DFT results

Calculations on AsCdGaO [P6_3mc] with r2SCAN+rVV10 yield a net magnetization of 0.00 Bohr magnetons per atom.

With r2SCAN+rVV10, we obtain for Bi2ZnFeTe5 [P-3m1] a net magnetization of 0.00 Bohr magnetons per atom.